Simulation summary

NaLuVO4 [Pbcm, no. 57] by PBE+U => calculated Eg sampled on the k-grid (possibly larger than the full-zone gap, set to 0 when less than 0.1 eV) 1.98 eV